## Hf3Zr2Ge3 (P63/mcm), (0001) surface
DFT (r2SCAN) results
work function: 3.30 eV

## Fe3ZnSb8 (P2/m), (10-1) surface
DFT (r2SCAN) results
work function: 4.59 eV

## Ag8GaAl2 (C2/m), (51-1) surface
DFT (r2SCAN) results
work function: 4.59 eV

## Tb2SBr2(0001) surface (R-3m)
r2SCAN+D4 results
work function: 3.75 eV

## TaBeB (P-6m2), (11-22) surface
DFT (r2SCAN) results
work function: 4.50 eV

## Zr2MoSi2(2 1 1) surface (P4/mbm)
DFT (r2SCAN) results
work function: 4.13 eV

## Ta2AuAl3 (P63/mmc), (10-10) surface
DFT (r2SCAN) results
work function: 4.60 eV

## CaNiGa4(1 0 0) surface (Cmcm), non-spin-polarized
DFT (r2SCAN) results
work function: 4.01 eV

## W2B3(1 3 1) surface (Cmcm)
DFT (r2SCAN) results
work function: 4.80 eV

## LuPt2Cu3(21-31) surface (P6/mmm)
r2SCAN+rVV10 results
work function: 4.46 eV

## YHf3N4 (P63/mmc), (10-12) surface
DFT (r2SCAN) results
work function: 2.73 eV

## SrRu2B2 (Fddd), (111) surface
DFT (r2SCAN) results
work function: 2.62 eV

## Fe8Co(2 1 0) surface (I4/mmm)
DFT (r2SCAN) results
work function: 4.24 eV

## Ti3CuN(1 5 0) surface (Cmcm)
DFT (r2SCAN) results
work function: 3.57 eV

## YbNiSb half-Heusler(1 0 0) surface
r2SCAN+rVV10 results
work function: 3.79 eV

## HfAu(0 0 1) surface (P4/nmm)
DFT (r2SCAN) results
work function: 4.69 eV

## LuRh3B (Pm-3m), (221) surface
r2SCAN+rVV10 results
work function: 4.38 eV

## Sr3Zn4Ge4(1 1 4) surface (Immm)
r2SCAN+rVV10 results
work function: 3.62 eV

## pentaniobium trisilicide(2 1 3) surface (I4/mcm)
DFT (PBEsol) results
work function: 4.21 eV

## ZrTi2Ge(1 2 1) surface (P4_2/n)
r2SCAN+rVV10 results
work function: 4.08 eV

## ScRhZn (Cmcm), (130) surface
DFT (r2SCAN) results
work function: 3.84 eV

## Mo2N (I41/amd), (001) surface
DFT (r2SCAN) results
work function: 3.67 eV
experiment: Mo2N (phase not stated): work function 5.33 eV

## Bi3OTe3(20-21) surface (P6_3/m)
r2SCAN+rVV10 results
work function: 3.93 eV

## CuHgSe2(1 0 3) surface (I-42d)
r2SCAN+rVV10 results
work function: 5.44 eV

## CaIn3 (Pm-3m), (110) surface
r2SCAN+rVV10 results
work function: 3.80 eV

## Nd2Ni2In(2 1 1) surface (P4/mbm), non-spin-polarized
DFT (r2SCAN) results
work function: 3.34 eV

## Pr5AgSn3(10-12) surface (P6_3/mcm)
r2SCAN+rVV10 results
work function: 3.38 eV

## A15 V3As(2 1 1) surface
DFT (PBEsol) results
work function: 3.97 eV

## Sc3Zr4N8(1 2 0) surface (P-1)
DFT (r2SCAN) results
work function: 2.73 eV

## ScNb2Al4(1 0 1) surface (I4/mmm)
DFT (r2SCAN) results
work function: 4.52 eV

## FePt5(1 5 1) surface (Cmmm)
DFT (r2SCAN) results
work function: 5.28 eV

## PrPd3Zn2(11-20) surface (P6/mmm)
DFT (r2SCAN) results
work function: 3.81 eV